First-principles data

At the WC level, SnPbSe2 (space group P4/mmm) (remark: doubtful: it includes the strain energy of another functional's geometry) shows a PbSe–SnSe mixing energy (Fm3̄m endmembers as reference) of 7.410 meV/atom.